r²SCAN run on palladium impurity at the asymmetric Σ9 CSL boundary on (111)/(-1-15), tilted about [1-10], in fcc Cu, one segregated atom for every 1.00 nm² of boundary (remark: not checked against measurements) finished: ΔE_seg,FS from substitutional bulk Cu, solute in as-cleaved position, negative if bound = -0.20 eV